DFT results

r2SCAN+rVV10 and r2SCAN gives Bi₂Se₂S (R3̄m) a strongest infrared line of 89 cm-1, a strongest infrared line's intensity of 2591 km/mol, a total infrared intensity of 3285 km/mol and a highest polar longitudinal frequency of 249 cm-1. HSE06 with spin–orbit coupling gives holes in Tl2HgSnTe4 (I-42m) a highest power factor over relaxation time (300 K) of 3.2 ×10¹⁰ W/(m K² s), a highest power factor over relaxation time (600 K) of 8.5 ×10¹⁰ W/(m K² s) and a highest power factor over relaxation time (900 K) of 16 ×10¹⁰ W/(m K² s).